Calculated properties

HSE06 gives Mg on Al's site next to Zr on Al's site in wurtzite AlN [P63mc] (charge +1, spin 1/2, about Cs symmetry, nucleus: N with 3 Al at 1.91 Å and 1 Mg at 2.18 Å, with the most spin) a ¹⁴N isotropic hyperfine coupling constant of 17.1 MHz, a nitrogen-14 anisotropic hyperfine parameter (A∥ − a)/2 of 31.0 MHz, an e²Qq/h (¹⁴N) of 5.16 MHz, an asymmetry parameter η of 0.01, a net unpaired spin inside the atomic Voronoi polyhedron of 0.652 electrons and a Ns↑ − Ns↓ in the atom's PAW sphere of 0.015 electrons.